Simulation summary

When orthorhombic Lu2Cu2SrPbSe6 (Amm2, orthorhombic) is calculated with DFT-r2SCAN (remark: doubtful), the mean electron mass is 0.62 electron masses.
When monoclinic Cr2Cu2SbS6 (C2/m, monoclinic) is calculated with PBEsol+SOC, the net moment is 0.45 μB per atom.
We ran DFT-PBEsol on the (10-10) surface of ScCu3Ga2 (P63/mmc) (7.2 Å film) and found that its surface energy is 1.61 J/m².
We ran DFT-PBEsol on Ti4SiC2Sb (P-6m2) and found that its energy of formation is -0.82 eV per atom.